{"formula": "bare rutile TiO2(110)", "case": "ordered monolayer of the sulfonic acid C8H18O3S (R-SO3H → RSO3* + H*, R = octyl, H* on a surface anion)", "xc": "rev-vdW-DF2", "remark": "not checked against measurements; sensitive to the slab's thickness; a small difference, which magnifies errors; at one density or more, not every molecule is bonded to the surface; at one density or more, protons moved, so the layer isn't quite the equation's product", "grafting energy per additional molecule between grafting densities of 3.49 and 5.23 nm⁻² (negative = favourable) [eV]": -1.3}